First-principles data

wurtzite aluminum nitride, complex of carbon replacing nitrogen and a vacancy on the nitrogen sublattice, charge +3, spin 1/2, about Cs symmetry, nucleus: Al with 2 N at 1.80 Å and 1 C at 1.89 Å, 1.89 Å from the atom with the most spin by DD-PBE0 on HSE06 geometries → ²⁷Al nuclear quadrupole coupling constant (NQCC) 32.4 MHz, spin density integrated over the atom's Voronoi cell -0.004 electrons
sapphire (alumina), copper replacing aluminum, charge 0, spin 1, about C3 symmetry, nucleus: Al with 6 O at 1.86 to 1.97 Å, 2.79 Å from the atom with the most spin, mean of 3 alike by hybrid DFT (HSE06) → ²⁷Al nuclear quadrupole coupling constant (NQCC) 1.55 MHz, nuclear quadrupole coupling asymmetry η 0.58, spin density integrated over the atom's Voronoi cell -0.002 electrons, s-orbital spin population in the atom's PAW sphere -0.001 electrons, site-projected net spin of p character (PAW sphere) -0.001 electrons, d contribution to the site's PAW-sphere spin magnetisation -0.001 electrons